{"formula": "ZrSiO4", "sg": "I41/amd", "case": "V substituting for Si, 1 in 8", "xc": "r²SCAN+rVV10", "substitution energy E_sub [eV]": 2.34}
{"formula": "C38-type manganese aluminum germanide", "case": "mercury on the aluminum site, 1 out of 8", "xc": "MACE-MPA-0 (machine-learned potential)", "substitution energy E_sub [eV]": 1.62}
{"formula": "TiNbGa6", "sg": "P4/mmm", "case": "Si substituting for Ga (next to 8 Ga and 4 Nb), 1 in 24", "xc": "HSE06 hybrid DFT", "remark": "doubtful: it includes the strain energy of another functional's geometry", "substitution energy E_sub [eV]": 0.30}
{"formula": "triclinic Mg2CdZn3Te6", "sg": "P1, no. 1", "case": "copper on the magnesium site (site 2 of 2), 1 out of 4", "xc": "PET-OMat-S (machine-learned potential)", "substitution energy E_sub [eV]": 1.81}